| Compound | Case | Theory | Remark | Result |
|---|---|---|---|---|
| Zr–O bond cleavage in the zirconium silicate cluster model ZrF$_{3}$–OSi(OH)$_{3}$ by HF with H$_{3}$O⁺ in aqueous solution | 1 M pre-complexed etchant, +3 explicit H2O, new metal-ligand bond forms first | LC-ωPBE-D3(BJ)/SMD//B3LYP-D4 | this method missed its lab check; includes the metal's uptake of water; the metal may hold too few waters; forms with a further bridge, which can be much lower, were left out | fourth transition-state free energy with respect to infinitely separated reactants (zirconium–oxygen bond cleavage, 25 °C) -44.8 kJ/mol; free energy of the product complex with respect to the isolated reactants at 25 °C -64.7 kJ/mol |
| Si–Si bond scission by HF$_{2}$⁻ in water for the silicon model cluster SiH$_{2}$(SiH$_{3}$)–SiH$_{3}$ | 6 extra explicit H2O, [etchant] = 1 M, associative pathway | PBE0-D3(BJ)/SMD//B3LYP-D4 | this method missed its lab check; in ωB97M-V/SMD it lies below a neighboring minimum, so is no barrier from that side | Gibbs energy ΔG of the 2-fold H-transfer transition state TS4 referenced to the separate reactants at 25 °C 105.0 kJ/mol |
| HF$_{2}$⁻ attack on a Si(OH)F$_{2}$-GeH$_{3}$ cluster representing SiGe with Si–Ge bond rupture in aqueous medium | 3 extra explicit H2O, [etchant] = 1 M, associative pathway | PBE0-D3(BJ)/SMD//B3LYP-D4 | this method missed its lab check; in ωB97M-V/SMD it lies below a neighboring minimum, so is no barrier from that side | ΔG(isolated reactants → H-transfer TS4) at 25 °C 9.6 kJ/mol; Gibbs free energy of TS5 (H transfer) relative to the separated reactants at 25 °C 4.6 kJ/mol |
| the aqueous cleavage of the Si-N bond of Si(NH2)2F-NHSiH3 (a cluster model of silicon nitride) by HF2⁻ with NH4⁺ | 3 further explicit waters, etchant at 1 mol/L, its parts already together, associative path | ωB97M-V/C-PCM//B3LYP-D4 | this method missed its lab check | ΔG(isolated reactants → H-transfer TS4) at 25 °C -43.4 kJ/mol; free energy ΔG of the fourth reaction intermediate referenced to infinitely separated reactants (adduct, 25 °C) -55.3 kJ/mol; Gibbs free energy of TS5 (H transfer) relative to the separated reactants at 25 °C -19.8 kJ/mol; relative free energy ΔG of the adduct IM5 at 25 °C (separated reactants taken as zero) -50.2 kJ/mol; Gibbs free energy of TS6 (Si-N bond cleavage) relative to the separated reactants at 25 °C -20.9 kJ/mol |
| cleavage of the W–O bond by H$_{3}$PO$_{4}$ in water for the WO$_{2}$(OH)-OWO$_{2}$OH cluster model of WO$_{3}$ | 4 additional explicit H₂O, etchant at 1 mol L⁻¹, path starting with binding of the new group at the metal center | ωB97M-V/C-PCM//B3LYP-D4 | this method missed its lab check; includes the metal's uptake of water; the metal may hold too few waters; forms with a further bridge, which can be much lower, were left out | fourth transition-state free energy with respect to infinitely separated reactants (tungsten–oxygen bond cleavage, 25 °C) -24.2 kJ/mol; free energy of the product complex with respect to the isolated reactants at 25 °C -70.6 kJ/mol |
| attack of HF(aq) that breaks the Si–N bond of SiF$_{3}$-N(SiH$_{3}$)$_{2}$ (a cluster representing silicon nitride) | 2 extra explicit H2O, [etchant] = 1 M, associative pathway | ωB97M-V/C-PCM//B3LYP-D4 | this method missed its lab check; no saddle was found, so a constrained structure stands in for it | fourth transition-state free energy with respect to infinitely separated reactants (silicon–nitrogen bond cleavage, 25 °C) 5.3 kJ/mol |
| cleavage of the Si–O bond by HF in water for the Si(OH)$_{3}$-OSi(OH)$_{3}$ cluster model of SiO$_{2}$ | 1 additional explicit water molecule(s), etchant 1 mol/L, associative pathway | DLPNO-CCSD(T)/CBS//B3LYP-D4 plus ωB97M-V/SMD solvation | this method missed its lab check; in ωB97M-V/SMD it lies below a neighboring minimum, so is no barrier from that side | fourth transition-state free energy with respect to infinitely separated reactants (silicon–oxygen bond cleavage, 25 °C) 37.2 kJ/mol |
| Si–N bond cleavage by water, assisted by acetic acid, in the aqueous phase for the silicon nitride cluster Si(NHSiH$_{3}$)$_{2}$F–NHSiH$_{3}$ | 3 extra explicit H2O, [etchant] = 1 M, associative pathway | ωB97M-V/C-PCM//B3LYP-D4 | this method missed its lab check | fourth transition-state free energy with respect to infinitely separated reactants (silicon–nitrogen bond cleavage, 25 °C) 25.5 kJ/mol; free energy of the product complex with respect to the isolated reactants at 25 °C 3.0 kJ/mol |
| In-P bond oxidation in an aqueous medium with H$_{2}$O$_{2}$ as the oxidizing agent (InP represented by an In(OH)$_{2}$(H$_{2}$O)-PH$_{2}$ cluster) | 3 additional explicit water molecules, 1 M etchant, stepwise oxidation | r2SCAN-D4/SMD//B3LYP-D4 | this method missed its lab check; includes the metal's uptake of water; the metal may hold too few waters | Gibbs energy ΔG of the 2-fold H-transfer transition state TS4 referenced to the separate reactants at 25 °C -316.0 kJ/mol; Gibbs energy of the fourth intermediate relative to the separated reactants (with the bond whole and a new group other than water on the metal after the oxidant has split, 25 °C) -309.0 kJ/mol; free energy of TS5 (In-P bond breaking) at 25 °C with respect to the separated reactants -297.3 kJ/mol |
| the aqueous cleavage of the Si-O bond of SiF-O at a corner of the prism Si6O9, on the edge between its two triangles, whose other corners bear H (a cluster model of SiO2) by acid hydrolysis with H3O⁺ | 3 further explicit waters, etchant at 1 mol/L, associative path | LC-ωPBE-D3(BJ)/SMD//B3LYP-D4 | this method missed its lab check; a structure keeps a stray imaginary mode; probably too high, as the hydronium must stay beside the bond | fourth transition-state free energy with respect to infinitely separated reactants (silicon–oxygen bond cleavage, 25 °C) 105.1 kJ/mol |
| silicon nitride wet-etch step in which aqueous F⁻ with NH$_{4}$⁺ breaks the Si-N bond of the model cluster Si(NHSiH$_{3}$)$_{2}$(NH$_{2}$)-NHSiH$_{3}$ | 3 additional explicit water molecules, 1 M preassociated etchant, associative pathway | r2SCAN-D4/SMD//B3LYP-D4 | this method missed its lab check | fourth transition-state free energy with respect to infinitely separated reactants (silicon–nitrogen bond cleavage, 25 °C) 27.0 kJ/mol; free energy of the product complex with respect to the isolated reactants at 25 °C -43.1 kJ/mol |
| aqueous reaction Si(NH$_{2}$)$_{2}$F-N(SiH$_{3}$)$_{2}$ + H$_{2}$PO$_{4}$⁻ (Si–N scission, SiN_x cluster model) | 3 extra explicit H2O, [etchant] = 1 M, associative pathway | LC-ωPBE-D3(BJ)/SMD//B3LYP-D4 | this method missed its lab check; in ωB97M-V/SMD it lies below a neighboring minimum, so is no barrier from that side | ΔG(isolated reactants → H-transfer TS4) at 25 °C -37.6 kJ/mol |
| the aqueous cleavage of the Si-N bond of SiF3-NHSiF3 (a cluster model of silicon nitride) by HF | 3 further explicit waters, etchant at 1 mol/L, associative path | ωB97M-V/C-PCM//B3LYP-D4 | this method missed its lab check | Gibbs free energy of TS4 (Si–N cleavage and H transfer) relative to the separated reactants at 25 °C -5.0 kJ/mol; free energy of the product complex with respect to the isolated reactants at 25 °C -25.7 kJ/mol |
| HF$_{2}$⁻ attack on an In(OH)$_{2}$(H$_{2}$O)-AsH$_{2}$ cluster representing InAs with In–As bond rupture in aqueous medium | 3 additional explicit H₂O, etchant at 1 mol L⁻¹, path starting with binding of the new group at the metal center | ωB97M-V/SMD//B3LYP-D4 | this method missed its lab check; the vibrations don't confirm a saddle; includes the metal's uptake of water; the metal may hold too few waters | fourth transition-state free energy with respect to infinitely separated reactants (indium–arsenic bond cleavage, 25 °C) 19.0 kJ/mol |
| Si–Si scission by aqueous NH$_{4}$⁺/HF$_{2}$⁻ in SiHF$_{2}$-SiH$_{3}$ (Si cluster model) | 3 additional explicit water molecules, 1 M preassociated etchant, associative pathway | r2SCAN-D4/SMD//B3LYP-D4 | this method missed its lab check; in ωB97M-V/SMD it lies below a neighboring minimum, so is no barrier from that side | Gibbs energy ΔG of the 2-fold H-transfer transition state TS4 referenced to the separate reactants at 25 °C 13.1 kJ/mol |
| Si–Si bond scission by HF$_{2}$⁻ in water for the silicon model cluster Si(SiH$_{3}$)F$_{2}$–SiH$_{3}$ | 4 extra explicit H2O, [etchant] = 1 M, associative pathway | PBE0-D3(BJ)/SMD//B3LYP-D4 | this method missed its lab check; in ωB97M-V/SMD it lies below a neighboring minimum, so is no barrier from that side | Gibbs energy ΔG of the 2-fold H-transfer transition state TS4 referenced to the separate reactants at 25 °C 27.9 kJ/mol |
| the aqueous cleavage of the Sn-O bond of Sn(OH)3-OSn(OH)3 (a cluster model of SnO2) by H3PO4 | no further explicit waters, etchant at 1 mol/L, a path on which the metal first binds the new group | PBE0-D3(BJ)/SMD//B3LYP-D4 | this method missed its lab check; in ωB97M-V/SMD it lies below a neighboring minimum, so is no barrier from that side; includes the metal's uptake of water; the metal may hold too few waters; forms with a further bridge, which can be much lower, were left out | fourth transition-state free energy with respect to infinitely separated reactants (tin–oxygen bond cleavage, 25 °C) -17.4 kJ/mol |
| the aqueous cleavage of the Si-O bond of Si(OH)F2-OSiH3 (a cluster model of SiO2) by F⁻ | 4 further explicit waters, etchant at 1 mol/L, associative path | ωB97M-V/SMD//B3LYP-D4 | this method missed its lab check; in ωB97M-V/SMD it lies below a neighboring minimum, so is no barrier from that side | ΔG(isolated reactants → H-transfer TS4) at 25 °C 38.7 kJ/mol |
| the aqueous cleavage of the Si-N bond of SiF3-N(SiH3)2 (a cluster model of silicon nitride) by H3PO4 | 2 further explicit waters, etchant at 1 mol/L, associative path | r2SCAN-D4/SMD//B3LYP-D4 | this method missed its lab check | ΔG(TS4) vs. separated reactants (Si-O formation, 25 °C) 34.9 kJ/mol; free energy ΔG of the fourth reaction intermediate referenced to infinitely separated reactants (adduct, 25 °C) -2.6 kJ/mol; Gibbs free energy of TS5 (H transfer) relative to the separated reactants at 25 °C -3.4 kJ/mol; relative free energy ΔG of the adduct IM5 at 25 °C (separated reactants taken as zero) -5.5 kJ/mol; Gibbs energy of the sixth transition state relative to the separated reactants (Si-N breaks and H transfer, 25 °C) 10.7 kJ/mol; free energy of the product complex with respect to the isolated reactants at 25 °C -22.5 kJ/mol |
| NH$_{3}$-assisted hydrolysis of the Si–N bond in the silicon oxynitride cluster model Si(OSiH$_{3}$)$_{2}$(NH$_{2}$)-NHSiH$_{3}$ in aqueous solution | 3 extra explicit H2O, [etchant] = 1 M, associative pathway | ωB97M-V/SMD//B3LYP-D4 | this method missed its lab check | ΔG(isolated reactants → H-transfer TS4) at 25 °C 49.5 kJ/mol; free energy ΔG of the fourth reaction intermediate referenced to infinitely separated reactants (adduct, 25 °C) 27.7 kJ/mol; free energy of TS5 (Si-N bond breaking) at 25 °C with respect to the separated reactants 30.5 kJ/mol; free energy of the product complex with respect to the isolated reactants at 25 °C -17.6 kJ/mol |
| attack of H$_{3}$PO$_{4}$(aq) that breaks the Si–N bond of Si(NH$_{2}$)$_{3}$-NH$_{2}$ (a cluster representing silicon nitride) | 4 extra explicit H2O, [etchant] = 1 M, associative pathway | ωB97M-V/SMD//B3LYP-D4 | this method missed its lab check | ΔG(TS4) vs. separated reactants (Si-O formation, 25 °C) -31.1 kJ/mol; free energy ΔG of the fourth reaction intermediate referenced to infinitely separated reactants (adduct, 25 °C) -100.1 kJ/mol; Gibbs free energy of TS5 (H transfer) relative to the separated reactants at 25 °C -78.5 kJ/mol; relative free energy ΔG of the adduct IM5 at 25 °C (separated reactants taken as zero) -126.0 kJ/mol; Gibbs free energy of TS6 (Si-N bond cleavage) relative to the separated reactants at 25 °C -76.4 kJ/mol; free energy of the product complex with respect to the isolated reactants at 25 °C -134.4 kJ/mol |
| attack of H$_{3}$PO$_{4}$(aq) that breaks the Si–N bond of Si(NH$_{2}$)$_{2}$(OH)-NHSiH$_{3}$ (a cluster representing silicon nitride) | no additional explicit waters, 1 M etchant, associative pathway | ωB97M-V/SMD//B3LYP-D4 | this method missed its lab check | fourth transition-state free energy with respect to infinitely separated reactants (silicon–nitrogen bond cleavage, 25 °C) -33.0 kJ/mol; free energy of the product complex with respect to the isolated reactants at 25 °C -65.3 kJ/mol |
| aqueous cleavage of the Zn-O bond of Zn(OH)(H2O)2-OZn(OH)(H2O)2 (a cluster model of an oxide of In, Ga, Zn or Sn, such as IGZO or ITO) by two HF | 1 M pre-complexed etchant, +3 explicit H2O, new metal-ligand bond forms first | PBE0-D3(BJ)/SMD//B3LYP-D4 | this method missed its lab check; in ωB97M-V/SMD it lies below a neighboring minimum, so is no barrier from that side; includes the metal's uptake of water; the metal may hold too few waters; forms with a further bridge, which can be much lower, were left out | fourth transition-state free energy with respect to infinitely separated reactants (zinc–oxygen bond cleavage, 25 °C) -30.2 kJ/mol |
| aqueous cleavage of the Si-O bond of the silicon oxynitride cluster model Si(NH$_{2}$)$_{3}$-OSiH$_{3}$ by HF with HCl | 3 additional explicit water molecules, 1 M preassociated etchant, associative pathway | ωB97M-V/SMD//B3LYP-D4 | this method missed its lab check | ΔG(isolated reactants → H-transfer TS4) at 25 °C -68.1 kJ/mol; free energy ΔG of the fourth reaction intermediate referenced to infinitely separated reactants (adduct, 25 °C) -69.4 kJ/mol; free energy of the product complex with respect to the isolated reactants at 25 °C -152.3 kJ/mol |